Computed values

r²SCAN gives the V_Ni–O complex in Ni3Si in Pm-3m, #221 (remark: not checked against measurements) a log10 of the vacancies per host atom needed to trap half of the O (100 °C) of -20.9, a log10 of the vacancies per host atom needed to trap half of the O (400 °C) of -12.0 and a log10 of the vacancies per host atom needed to trap half of the O (800 °C) of -8.0. r²SCAN gives the V_Al–O complex in ScAl in Pm-3m, #221 (remark: not checked against measurements) a log10 of the vacancies per host atom needed to trap half of the O (100 °C) of -8.9, a log10 of the vacancies per host atom needed to trap half of the O (400 °C) of -5.2 and a log10 of the vacancies per host atom needed to trap half of the O (800 °C) of -3.4.